Simulation summary

GeSi3O8 in C2/m, +2% uniaxial strain along [001] / GW (G0W0 from PBE) / calculated E_g^dir: 6.856 eV